DFT-HSE06 predicts that monoclinic HfTi<sub>2</sub>O<sub>6</sub> (C2/m) has an ε<sub>inf</sub> of 4.86, a RI of 2.20, a birefringence Δn of 0.124, a below-bandgap Fresnel reflectance of 0.141 and an electronic part of the polarisability (α<sub>el</sub>) of 13.9 Å³ per formula unit.
DFT-r2SCAN predicts that monoclinic PrHo<sub>3</sub>S<sub>6</sub> (P2<sub>1</sub>/m) has a maximum polar LO phonon wavenumber of 351 cm⁻¹.
DFT-r2SCAN predicts that tetragonal Zn<sub>2</sub>SeS (P-4m2) has a c<sub>v</sub> at 298 K of 0.382 J g⁻¹ K⁻¹.
r2SCAN+U and HSE06 gives triclinic Mg<sub>2</sub>InMoO<sub>6</sub> (P1) (remark: signs depend on the cell's orientation) a piezoelectric modulus e<sub>31</sub> of 0.03 C m⁻², a piezoelectric modulus e<sub>32</sub> of 0.14 C m⁻², a piezoelectric modulus e<sub>33</sub> of -0.12 C m⁻², a piezoelectric modulus e<sub>34</sub> of 0.12 C m⁻², a piezoelectric modulus e<sub>35</sub> of 0.51 C m⁻² and a piezoelectric modulus e<sub>36</sub> of -0.32 C m⁻².
DFT-r2SCAN predicts that orthorhombic MgSe<sub>2</sub> (Pnnm) (T = 300 K) has a lattice thermal conductivity (κ<sub>l</sub>) along [100] of 6.3 W/(m K), a κ<sub>lat</sub> (b axis) of 5.2 W/(m K) and a κ<sub>L</sub> along c of 8.7 W/(m K).
HSE06+SOC gives cubic SiAs<sub>4</sub>Se<sub>8</sub> (F-43m) an undoped electrical conductivity over relaxation time at 600 K of 0.00090 ×10¹⁸ per Ω m s and an undoped electrical conductivity over relaxation time at 900 K of 0.039 ×10¹⁸ per Ω m s.
DFT-r2SCAN predicts that monoclinic Mg<sub>5</sub>MnSe<sub>6</sub> (C2/m) has a mean on-site interatomic force constant (IFC) for Mg of 61 N/m, a mean on-site interatomic force constant (IFC) for Mn of 58 N/m and a mean on-site interatomic force constant (IFC) for Se of 89 N/m.
HSE06+SOC predicts that holes in monoclinic Zn<sub>2</sub>Si<sub>2</sub>SbAs<sub>3</sub> (C2) has a S at carrier concentration 1e+18 cm⁻³ and T = 600 K of 535 μV/K, a S at carrier concentration 1e+19 cm⁻³ and T = 600 K of 342 μV/K, a S at carrier concentration 1e+20 cm⁻³ and T = 600 K of 177 μV/K and a S at carrier concentration 1e+21 cm⁻³ and T = 600 K of 77 μV/K.